Task: estimate the r²SCAN+D3(BJ) result for ScSiS3 (P-31m).
Answer: formation energy per atom -1.48 eV per atom